Q: What does r²SCAN give for InP (F-43m) with B replacing 1.56% of the In atoms (3.1×10²⁰ cm⁻³) (charge-neutral periodic doping, cell fixed to the undoped r2SCAN+rVV10 lattice, dopant site symmetry -43m) (remark: not checked against measurements)?
A: The average B nearest-neighbor distance is 2.096 angstrom, the displacement of the B atom from its ideal lattice site is 0.00 angstrom and the average nearest-neighbor distance of the replaced atom in the undoped crystal is 2.549 angstrom.